{"formula": "Ag8Al", "sg": "I4/mmm", "xc": "DFT (LDA)", "mean density of states in a window of roughly ±0.4 eV centred on EF [states/eV per atom]": 0.288}
{"formula": "Ca2LaAl9", "sg": "C2/m", "case": "neutral Ca vacancy, 36-atom cell", "xc": "GAM", "mean density of states in a window of roughly ±0.4 eV centred on EF [states/eV per atom]": 0.487}
{"formula": "W-Al compound WAl5", "sg": "C2/c", "case": "tungsten-site molybdenum (MoW), site fraction 1/6", "xc": "DFT-HSE06", "mean density of states in a window of roughly ±0.4 eV centred on EF [states/eV per atom]": 0.221}
{"formula": "cadmium mercury sulfide CdHgS2", "sg": "P4/mmm", "xc": "r2SCAN+rVV10", "mean density of states in a window of roughly ±0.4 eV centred on EF [states/eV per atom]": 0.210, "alloy formation enthalpy from the Fm-3m parent compounds CdS and HgS [meV per atom]": 7.136}
{"formula": "Fe-Al compound FeAl5", "sg": "I4/mcm", "case": "aluminum-site indium (InAl) (2-fold site), site fraction 1/40", "xc": "DFT (LDA)", "mean density of states in a window of roughly ±0.4 eV centred on EF [states/eV per atom]": 0.605}
{"formula": "Mg-Rh-Ir-Au compound Mg4Rh2IrAu", "sg": "C2/m", "xc": "optB88-vdW", "mean density of states in a window of roughly ±0.4 eV centred on EF [states/eV per atom]": 0.378}
{"formula": "indium tin antimonide InSnSb2", "sg": "R-3m", "case": "indium-site magnesium (MgIn), site fraction 1/7", "xc": "DFT-HSE06", "mean density of states in a window of roughly ±0.4 eV centred on EF [states/eV per atom]": 0.467}
{"formula": "Ag-Al compound Ag3Al", "sg": "C2/m", "case": "aluminum-site lead (PbAl), site fraction 1/8", "xc": "DFT-HSE06", "mean density of states in a window of roughly ±0.4 eV centred on EF [states/eV per atom]": 0.247}
{"formula": "I1 Pd1 Te1", "sg": "P4_2/mmc", "xc": "DFT-HSE06", "remark": "doubtful", "mean density of states in a window of roughly ±0.4 eV centred on EF [states/eV per atom]": 0.220}
{"formula": "Ag-In-Sn compound Ag5InSn", "sg": "P4/mmm", "case": "neutral indium-site vacancy (VIn), 28-atom simulation cell", "xc": "DFT-r2SCAN", "remark": "doubtful", "mean density of states in a window of roughly ±0.4 eV centred on EF [states/eV per atom]": 0.356}
{"formula": "barium zinc indium germanide Ba6Zn3InGe4", "sg": "C2", "xc": "DFT-r2SCAN", "mean density of states in a window of roughly ±0.4 eV centred on EF [states/eV per atom]": 0.527, "alloy formation enthalpy from the Immm parent compounds Ba3Zn2Ge2 and Ba3In2Ge2 [meV per atom]": 3.527}
{"formula": "LaAu2ZnAl2", "sg": "C2/m", "case": "Cd substituting for Au, 1 in 8", "xc": "DFT-HSE06", "mean density of states in a window of roughly ±0.4 eV centred on EF [states/eV per atom]": 0.370}
{"formula": "Sc-Cu-Ga-Al compound Sc4Cu2GaAl", "sg": "R-3m", "xc": "DFT-r2SCAN", "mean density of states in a window of roughly ±0.4 eV centred on EF [states/eV per atom]": 0.630}
{"formula": "tantalum germanide Ta2Ge", "sg": "Pnma", "xc": "DFT-HSE06", "mean density of states in a window of roughly ±0.4 eV centred on EF [states/eV per atom]": 0.288}
{"formula": "Pd-Al compound Pd3Al", "sg": "P4/mbm", "case": "palladium-site zinc (ZnPd) (site 1 of 3), site fraction 1/24", "xc": "DFT-r2SCAN", "mean density of states in a window of roughly ±0.4 eV centred on EF [states/eV per atom]": 0.465}
{"formula": "A15 Nb3Si", "case": "silicon-site bismuth (BiSi), 25% Bi-doped", "xc": "r2SCAN+rVV10", "mean density of states in a window of roughly ±0.4 eV centred on EF [states/eV per atom]": 0.962}
{"formula": "Ba-Mg-Al compound BaMg5Al2", "sg": "Immm", "case": "barium-site strontium (SrBa), 25% Sr-doped", "xc": "DFT-r2SCAN", "mean density of states in a window of roughly ±0.4 eV centred on EF [states/eV per atom]": 0.384}
{"formula": "Mn-Pt-Fe compound MnPt4Fe5", "sg": "P4/m", "xc": "DFT-PBEsol", "remark": "doubtful", "mean density of states in a window of roughly ±0.4 eV centred on EF [states/eV per atom]": 0.874}
{"formula": "Bi2 Ge3 S6", "sg": "R3m", "xc": "r2SCAN+SOC", "mean density of states in a window of roughly ±0.4 eV centred on EF [states/eV per atom]": 0.208}
{"formula": "Ge1 Si3 V1 W1", "sg": "P4mm", "case": "germanium-site gallium (Ga_Ge), site fraction 1/4", "xc": "DFT-HSE06", "mean density of states in a window of roughly ±0.4 eV centred on EF [states/eV per atom]": 0.270}
{"formula": "YCuIn5", "sg": "P4/mmm", "xc": "DFT-PBEsol", "mean density of states in a window of roughly ±0.4 eV centred on EF [states/eV per atom]": 0.431}
{"formula": "PdNiGa", "sg": "P4/nmm", "case": "Ge substituting for Ga, 1 in 8", "xc": "optB88-vdW", "mean density of states in a window of roughly ±0.4 eV centred on EF [states/eV per atom]": 0.591}
{"formula": "Pt-Au compound Pt3Au", "sg": "Pm-3m", "case": "gold-site copper (CuAu), site fraction 1/8", "xc": "DFT-r2SCAN", "mean density of states in a window of roughly ±0.4 eV centred on EF [states/eV per atom]": 0.982}
{"formula": "hafnium manganese arsenide Hf6MnAs2", "sg": "P31m", "case": "neutral hafnium-site vacancy (VHf) (14-fold site), 27-atom simulation cell", "xc": "DFT-HSE06", "mean density of states in a window of roughly ±0.4 eV centred on EF [states/eV per atom]": 0.462, "spin polarization near the Fermi level [%]": 3.41, "total spin magnetic moment of the cell [Bohr magnetons]": 7.904, "maximum atom-resolved spin moment [Bohr magnetons]": 3.501}
{"formula": "silver fluoride Ag5F6", "sg": "C2/m", "xc": "SOGGA", "mean density of states in a window of roughly ±0.4 eV centred on EF [states/eV per atom]": 0.472}
{"formula": "La-Ga-Al compound La4Ga2Al", "sg": "R-3m", "xc": "DFT-HSE06", "mean density of states in a window of roughly ±0.4 eV centred on EF [states/eV per atom]": 0.763}
{"formula": "Ba-Pd-Ag compound Ba4PdAg3", "sg": "Pmm2", "case": "palladium-site gold (AuPd), site fraction 1/4", "xc": "DFT-r2SCAN", "mean density of states in a window of roughly ±0.4 eV centred on EF [states/eV per atom]": 0.686}
{"formula": "iron silicide Fe11Si5", "sg": "Pm-3m", "case": "silicon-site lithium (LiSi) (site 2 of 3), site fraction 1/10", "xc": "DFT-r2SCAN", "mean density of states in a window of roughly ±0.4 eV centred on EF [states/eV per atom]": 0.692, "maximum atom-resolved spin moment [Bohr magnetons]": 2.724}
{"formula": "Mn-Fe-Co compound MnFe5Co6", "sg": "C2/m", "xc": "DFT-PBEsol", "mean density of states in a window of roughly ±0.4 eV centred on EF [states/eV per atom]": 0.738, "spin polarization near the Fermi level [%]": -46.18, "maximum atom-resolved spin moment [Bohr magnetons]": 2.994}
{"formula": "La4 Pt1 S2 Se1", "sg": "P2/m", "case": "sulfur-site nitrogen (NS) (site 1 of 2), site fraction 1/8", "xc": "r2SCAN+SOC", "mean density of states in a window of roughly ±0.4 eV centred on EF [states/eV per atom]": 0.630}
{"formula": "Y2FeAl4Ge2", "sg": "I4/mmm", "case": "neutral Y vacancy, 36-atom cell", "xc": "HISS", "mean density of states in a window of roughly ±0.4 eV centred on EF [states/eV per atom]": 0.287}
{"formula": "potassium yttrium manganese oxide KY2MnO5", "sg": "Immm", "xc": "DFT-PBEsol", "mean density of states in a window of roughly ±0.4 eV centred on EF [states/eV per atom]": 0.183, "spin polarization near the Fermi level [%]": 86.39, "maximum atom-resolved spin moment [Bohr magnetons]": 3.267}